normal Ge–Ge bond close to the interface between a nitrided GeO$_2$ film and a (001)-oriented Ge substrate, 1.1 Å into the Ge from interface 2, total charge 0, reaction: Ge-Ge + H2 → Ge-H + H-Ge
functional: r2SCAN+rVV10 + transition-state theory with a kT/h prefactor
remark: one path at one site in one model; not checked against measurements
log₁₀ of the forward reaction rate (s⁻¹) including zero-point energy at 125 °C: -18.6
log₁₀ of the forward reaction rate (s⁻¹) including zero-point energy at 400 °C: -5.5
log10 of the backward rate constant in s⁻¹, including ZPE correction, at 125 °C: -8.0
log10 of the backward rate constant in s⁻¹, including ZPE correction, at 400 °C: 0.8

(001)-oriented monoclinic HfO$_2$ on amorphous SiO$_2$, Hf atom (bonded to 5 O at 2.04 to 2.17 Å and 1 Si at 2.79 Å; 2.1 Å from the defect's centre; 1.2 Å into the monoclinic HfO2 from the interface) at an O vacancy (charge 0; 0.5 Å into the monoclinic HfO2 from the interface) in a stack
functional: r2SCAN ΔSCF on HSE06 geometries
remark: atoms' shifts narrowly missed their lab check; one small model of the interface; the frozen core made Hf's shifts 21% too large in test molecules
defect-induced shift in the Hf 4f binding energy of the same atom: -0.44 eV

ferroelectric o-phase (Pca21) Hf$_{0.5}$Zr$_{0.5}$O$_2$ (001) layer between two grounded C-terminated TaC (111) contacts, 8 cation planes thick, ordered alloy, rock-salt TaC strained to fit the film, single domain, polarization counted from cubic fluorite
functional: PBEsol on r2SCAN+rVV10 geometries
remark: the same calculation in r2SCAN+rVV10 missed its lab check; an electrode reconstructed; an interface reacted; includes any change in the interface's bonding
Δφ$_{Bn}$ on switching P from pointing toward the electrode to pointing away from it: -0.18 eV

gas-phase dissociation Ge(NHMe)(NEtMe) → Ge(NEtMe) + NHMe
functional: PBE0-D3(BJ)//ωB97X-D3(BJ)
remark: not checked against measurements
bond dissociation energy D_0: 3.17 eV

adsorbed H$_2$ on hydroxylated alpha-Al$_2$O$_3$(0001), 15.3 bridging OH/nm², molecular adsorption, coverage 0.73 nm⁻²
functional: rev-vdW-DF2//r2SCAN+rVV10
remark: not checked against measurements
adsorption energy, negative when adsorption is favourable: -0.08 eV

aqueous-phase reaction of HF plus H$_3$O⁺ with the hafnium silicate model cluster Hf(OH)$_3$–OSi(OH)$_3$ that breaks the Hf–O bond, 3 additional explicit water molecules, 1 M preassociated etchant, incoming ligand binds to the metal first
functional: ωB97M-V/C-PCM//B3LYP-D4
remark: this method missed its lab check; the metal has fewer neighbors than in many solids, so may react far more easily than its film; the metal may hold too few waters; ωB97M-V's barriers on metals are below measured ones; forms with a further bridge, which can be much lower, were left out
effective activation Gibbs energy at 25 °C (maximum rise above the lowest preceding minimum, reactants included): 76.8 kJ/mol
log10 of the pseudo-first-order Eyring rate constant per bond in s⁻¹ at 25 °C and 1 mol/L preassociated etchant: -0.7

rutile germanium(IV) oxide, N interstitial (N$_\text{i}$), most stable configuration on the diffusion path
functional: DFT (PBEsol)
remark: not checked against measurements
minimum principal component of the elastic dipole tensor, charge state -1, Fermi level at the valence band maximum (positive for expansion): 9.3 eV
middle eigenvalue of the elastic dipole tensor, charge state -1, E$_F$ at the valence band maximum (positive for lattice expansion): 14.9 eV
largest principal value of the elastic dipole tensor in charge state -1 with the Fermi level at the VBM (positive for lattice expansion): 33.3 eV

anatase TiO2 with 2 Sc for Ti and 2 Cl for O in 8 formula units, lowest arrangement found, stress-free, space group P1, the ideal anatase cell's axes a ≤ b
functional: DFT (PBEsol)
remark: not checked against measurements
lattice parameter a: 3.757 angstrom
b: 3.831 angstrom
length of lattice vector c: 12.236 angstrom
V/Z: 43.68 Å^3
largest departure of a unit-cell angle from 90°: 7.1 °